Computed values

r2SCAN gives GaZrRh2 (space group #139) a single-crystal elastic constant C11 of 257 GPa, a single-crystal elastic constant C12 of 173 GPa, a single-crystal elastic constant C13 of 159 GPa, a single-crystal elastic constant C33 of 276 GPa, a single-crystal elastic constant C44 of 86.4 GPa and a single-crystal elastic constant C66 of 133 GPa. r2SCAN+rVV10 shifted to the HSE06 gap gives Ag5KCl8 (space group #2) an index of refraction at 589 nm along a principal axis tilted 41° from b of 0.50, a n (λ = 589 nm, E at 16° to c) of 1.34 and a refractive index at 589 nm in a direction 33° from the a axis of 1.84. r2SCAN predicts that ScMgAg3 (space group Cmcm) has an abs. cross section per particle volume (small sphere in water, 400–700 nm) of 25 μm²/μm³ and an abs. cross section per particle volume (small sphere in water, 700–1350 nm) of 6.2 μm²/μm³. r2SCAN predicts that TaMoIr6 (space group P4/mmm) has a partial DOS of Ta 5d states at E_F per eV and Ta atom of 0.35, a partial DOS of Mo 4d states at E_F per eV and Mo atom of 0.92 and a partial DOS of Ir 5d states at E_F per eV and Ir atom of 0.39. r2SCAN+rVV10 predicts that BiLa3Se6 (space group #36) has a d_NN(Bi–Se) of 2.72 Å and a d_NN(La–Se) of 2.95 Å. r2SCAN+rVV10 predicts that CuInBr4 (space group P-42c) has an energy separation ΔE to the next valence band of 0.00 eV. r2SCAN gives Ga2InMg (space group #59) a width of the energy range where the principal components of Re ε differ in sign of 0.00 eV and a ⟨ε_2^inter⟩ (800–2500 nm) of 78. r2SCAN predicts that SnTiNiS3 (space group #11) has a single-crystal elastic constant C11 of 27.9 GPa, a single-crystal elastic constant C12 of 17.0 GPa, a single-crystal elastic constant C13 of 28.5 GPa, a single-crystal elastic constant C22 of 128 GPa, a single-crystal elastic constant C23 of 30.9 GPa and a single-crystal elastic constant C33 of 79.9 GPa. r2SCAN+rVV10 gives AmLiRb2Br6 (space group #225) a magnetization of 0.21 T. r2SCAN gives AuLaBaO3 (space group #63) an energy separation ΔE to the next valence band of 0.04 eV. r2SCAN gives PdMg3Ca2 (space group #166) an interband part of Im ε(ω) at a photon energy of 3 eV of 4.0 and an interband part of Im ε(ω) at a photon energy of 5 eV of 2.7. r2SCAN gives Rh3V (space group #194) a V-site V_zz of -1.37 ×10²¹ V/m², an EFG asymmetry parameter η at the V site of 0.00, an unsigned quadrupole coupling constant (QCC) of V of 1.73 MHz, a highest-frequency V NQR line of 0.370 MHz, a Rh-site V_zz of 2.51 ×10²¹ V/m² and an EFG asymmetry parameter η at the Rh site of 0.83. r2SCAN predicts that Sc4C5 (space group #55) has an interband part of Im ε(ω) at a photon energy of 0.5 eV of 17, an interband part of Im ε(ω) at a photon energy of 0.75 eV of 14, an interband part of Im ε(ω) at a photon energy of 1 eV of 12, an interband part of Im ε(ω) at a photon energy of 1.25 eV of 9.7, an interband part of Im ε(ω) at a photon energy of 1.5 eV of 10 and an interband part of Im ε(ω) at a photon energy of 2 eV of 7.4. r2SCAN gives InRuSc (space group #107) an enthalpy of formation of -0.51 eV atom⁻¹. r2SCAN+rVV10 predicts that Ba3N2 (space group #164) has a Re(ε) at 633 nm of 2.4 and an ε″(633 nm) of 5.0. r2SCAN+rVV10 gives C4H12CoN2O6S2 (space group #14) a C 2p orbital occupancy per atom of 2.9, a centre of gravity of the occupied C 2p states with respect to the top of the valence band of -5.94 eV, an O 2p orbital occupancy per atom of 4.9, a centre of gravity of the occupied O 2p states with respect to the top of the valence band of -4.44 eV, a S 3p orbital occupancy per atom of 1.3 and a centre of gravity of the occupied S 3p states with respect to the top of the valence band of -7.61 eV. r2SCAN+rVV10 gives EuPb2Bi (space group P4/mmm) a partial DOS of Eu 5d states at E_F per eV and Eu atom of 0.42, a partial DOS of Eu 4f states at E_F per eV and Eu atom of 0.38, a partial DOS of Pb 6s states at E_F per eV and Pb atom of 0.049, a partial DOS of Pb 6p states at E_F per eV and Pb atom of 0.57, a partial DOS of Bi 6s states at E_F per eV and Bi atom of 0.067 and a partial DOS of Bi 6p states at E_F per eV and Bi atom of 0.34. r2SCAN predicts that ScZr2Rh9 (space group P4/mmm) has an average volume per atom of 15.1 Å^3/atom. r2SCAN gives PdCo2P (space group #63) a single-crystal elastic constant C44 of 67.5 GPa, a single-crystal elastic constant C55 of 119 GPa and a single-crystal elastic constant C66 of 94.5 GPa. r2SCAN predicts that ordered AuIn0.8Al0.2 (space group #1) has a partial DOS of Au 5d states at E_F per eV and Au atom of 0.073, a partial DOS of In 5s states at E_F per eV and In atom of 0.13, a partial DOS of In 5p states at E_F per eV and In atom of 0.33 and a partial DOS of Al 3p states at E_F per eV and Al atom of 0.30. r2SCAN+U+rVV10 gives SnMnTl2Cl6 (space group #148) a Tl-site V_zz of 5.52 ×10²¹ V/m², an EFG asymmetry parameter η at the Tl site of 0.00, a Mn-site V_zz of 0.33 ×10²¹ V/m², an EFG asymmetry parameter η at the Mn site of 0.01, an unsigned quadrupole coupling constant (QCC) of Mn of 2.65 MHz and a highest-frequency Mn NQR line of 0.796 MHz. r2SCAN gives Ga2RuSc (space group #225) an average volume per atom of 15.3 Å^3/atom. r2SCAN+rVV10 predicts that C14H14N2O4 (space group P-1) has a calculated bandgap energy of 3.16 eV. r2SCAN gives Hf3CuBi (space group C2/m) a spectral reflectance R(λ) at 450 nm of 47 %, a spectral reflectance R(λ) at 550 nm of 49 %, a spectral reflectance R(λ) at 633 nm of 53 % and a spectral reflectance R(λ) at 650 nm of 53 %. HSE06 predicts that CuCaN (space group #131) has a calculated bandgap energy of 1.38 eV. r2SCAN gives Li3SbS3 (space group #33) an effective mass of electrons of 0.74 m0. In experiments on Dy2O3 (Ia-3), the band gap is 4.8 eV. GW (G0W0 from r2SCAN) gives C-type Dy2O3 (remark: 4f levels left out) a calculated bandgap energy of 6.06 eV. r2SCAN gives Rh4TaHf5 (space group #123) a bare conduction-electron plasma energy E_p of 4.77 eV, a minimum unscreened plasma energy over polarizations of 2.22 eV, a lowest volume plasmon energy E_p of 12.75 eV, a Q_LSP (−ε′/ε″) at 633 nm of 0.40, a total solar absorptance of an opaque surface of 38 % and a visible light transmittance of a 10 nm film of 36 %. r2SCAN predicts that IrCo3 (space group #25) has a bare conduction-electron plasma energy E_p of 5.58 eV, a minimum unscreened plasma energy over polarizations of 5.12 eV, a lowest volume plasmon energy E_p of 20.91 eV, a Q_LSP (−ε′/ε″) at 633 nm of 0.24, a total solar absorptance of an opaque surface of 32 % and a visible light transmittance of a 10 nm film of 12 %. r2SCAN gives Ir3CrTi4 (space group #123) a Cr-site V_zz of 4.47 ×10²¹ V/m², an EFG asymmetry parameter η at the Cr site of 0.00, an unsigned quadrupole coupling constant (QCC) of Cr of 16.2 MHz and a highest-frequency Cr NQR line of 8.10 MHz. r2SCAN gives Co6La12Sb (space group #204) a number of interstitial electrons per formula unit of 0.61. When CdTe (F-43m) is measured, the formation enthalpy is -92.5 kJ/mol (single crystal, 298 K). r2SCAN+rVV10 gives CdTe (space group #62) an enthalpy of formation of -0.44 eV atom⁻¹.